Computed values

| crystal | symmetry | theory | P 3p electron count per atom (filled states) | mean energy of the filled phosphorus 3p states measured from the valence band edge [eV] | O 2p electron count per atom (filled states) | mean energy of the filled oxygen 2p states measured from the valence band edge [eV] |
|---|---|---|---|---|---|---|
| PbV2(P2O7)2 | P-1 | r2SCAN+U | 1.1 | -7.12 | 5.0 | -4.74 |